Simulation summary

r²SCAN+rVV10 run on Co₃Pd (100) surface in I4/mmm, No. 139, 3.6 Å film finished: work function φ = 4.63 eV
r²SCAN run on Ba₈AuIn₂ (001) surface in C2/m, No. 12, 7.6 Å film finished: mean NN distance = 3.352 angstrom, height difference between the highest and lowest nuclei in the film = 6.065 angstrom, shortest interatomic distance = 3.095 angstrom
MACE-MPA-0 (machine-learned potential) run on Pd₆ZnBi in P4/mmm, No. 123, Mg substituting for Bi, 1 in 4 finished: substitution energy = -0.75 eV
r²SCAN run on Mn₂FeGa in P4/mmm, No. 123, neutral He interstitial defect, 32-atom cell (remark: doubtful: it relaxed to a cell whose proportions differ from the given one's by over 8%) finished: average DOS within approximately ±0.4 eV of the Fermi level = 0.618 states/eV per atom, spin polarization near EF = -52.21 %, net μ_spin per cell = 73.28 μB, maximum spin magnetic moment on a single atom = 3.462 μB
PBEsol run on ordered K₀.₇₅Na₀.₂₅NbO₃ in Im3̄m, No. 229 (remark: doubtful) finished: harmonic mean of the directional hole effective masses = 1.481 m_e
HSE06 run on CsLiCd₃O₄ (010) surface in Cm, No. 8, 7.5 Å film finished: calculated minimum direct band gap = 2.428 eV
LDA run on Mg2BrI3 in Pm finished: bulk modulus B = 22 GPa
r²SCAN run on TaFePt₂ in I4/mmm, No. 139 finished: volume per atom = 14.9 A^3/atom
PBEsol run on HfPtPd2Te8 in P3m1, neutral Te vacancy (site 1 of 8), 36-atom cell finished: average DOS within approximately ±0.4 eV of the Fermi level = 0.420 states/eV per atom
HISS run on MnCo₃B₂ in Fmm2, No. 42, neutral B vacancy, 36-atom cell finished: average DOS within approximately ±0.4 eV of the Fermi level = 0.146 states/eV per atom, spin polarization near EF = 13.91 %, net μ_spin per cell = 46.98 μB, maximum spin magnetic moment on a single atom = 3.615 μB
PBEsol run on BaY2Ag3, (110) film, about 8 Å thick (on the ordered crystal's own axes), with Eu for the outermost Ba finished: mean NN distance = 3.027 angstrom, thickness d from the bottommost to the topmost atom = 5.359 angstrom, nearest-neighbour distance from a substitution site to the rest of the slab = 3.428 angstrom
MS1 run on CuZnGaSe₃ (010) surface in Cm, No. 8, 4.0 Å film finished: calculated minimum direct band gap = 1.771 eV
BLYP run on MoPd₂ in R3̄m, No. 166 finished: average DOS within approximately ±0.2 eV of the Fermi level = 1.103 states/eV per atom, Fermi-surface average of vF = 3.925 10⁵ m/s
r²SCAN run on ordered Rb₀.₅K₀.₅CaSb in P4mm, No. 99, Sr substituting for Rb, 1 in 4 finished: cell parameter a = 5.281 angstrom, length of lattice vector c = 8.471 angstrom, d_avg (doped site to nearest atom) = 3.484 angstrom, relative variation of the volume per atom = -2.342 %
LDA run on silver indium selenide (112̄0) surface in R3̄m, No. 166, 9.9 Å film finished: average DOS within approximately ±0.2 eV of the Fermi level = 0.233 states/eV per atom
PBEsol run on ErH3O3 in P63/m, (0001) surface, 3.5 Å film (remark: not the ground state; doubtful: the run may have ended in a false, metastable or unconverged electronic or spin state) finished: calculated energy band gap = 0.00 eV